Mg$_4$As$_2$O [I4/mmm]
functional: r²SCAN
energy of formation: -1.33 eV/atom

CuScW$_2$O$_8$ [C2/c]
functional: rMS-RPBEl
remark: doubtful: it includes the strain energy of another functional's geometry
energy of formation: -1.98 eV/atom

Na$_2$KPO$_4$ [I-42m]
functional: GGA-PBEsol
energy of formation: -2.24 eV/atom

Ti$_4$Cu [I4/mmm]
functional: HSE
energy of formation: -0.01 eV/atom

BaSeWO$_6$ [P3]
functional: GGA-PBEsol
energy of formation: -2.04 eV/atom

Cr$_2$SiMoC$_4$ [P3m1]
functional: mBEEF
energy of formation: 0.35 eV/atom

LiYSe$_2$ [R3m]
functional: WC
remark: doubtful: it includes the strain energy of another functional's geometry
energy of formation: -1.68 eV/atom

Ti$_2$H [C2/m]
functional: r²SCAN+SOC
remark: doubtful: it includes the strain energy of another functional's geometry
energy of formation: -0.23 eV/atom

Mg$_3$YPd$_4$ [P4/mmm]
functional: PET-OMAD-S (machine-learned potential)
energy of formation: -0.74 eV/atom

ScCu2YO4 [P-3m1]
functional: rev-vdW-DF2
energy of formation: -2.53 eV/atom

In$_3$PSb$_2$ [Pmm2]
functional: TM
remark: doubtful: it includes the strain energy of another functional's geometry
energy of formation: -0.03 eV/atom

AgInSiSe$_4$ [I-4]
functional: HSE
energy of formation: -0.54 eV/atom

TaW$_2$MoAs$_4$ [Amm2]
functional: optB88-vdW
energy of formation: -0.03 eV/atom

KRhF6 [R-3]
functional: r²SCAN
energy of formation: -2.06 eV/atom

Ni2PdSi2 [P4/mbm]
functional: SevenNet-0 (machine-learned potential)
energy of formation: -0.55 eV/atom

Sr2AgGa [P4/mmm]
functional: SG4
energy of formation: -0.24 eV/atom